First-principles data

HfZr2TiSi4 (Pm), -3% biaxial strain in the (001) plane by r2SCAN → unit cell dimension a 6.655 Å, unit-cell parameter b 3.634 Å, cell parameter along the c axis 10.61 Å, volumetric mass density 6.744 g/cm^3, ⟨d<sub>NN</sub>⟩ 2.510 Å, shortest Zr–X distance (X in the first shell) 2.627 Å
Hf2ZrTiO8 (C222), +2.4% biaxial strain in the (001) plane by PBEsol → unit cell dimension a 5.695 Å, unit-cell parameter b 10.58 Å, cell parameter along the c axis 5.407 Å, volumetric mass density 6.362 g/cm^3, ⟨d<sub>NN</sub>⟩ 2.009 Å, shortest Zr–X distance (X in the first shell) 2.087 Å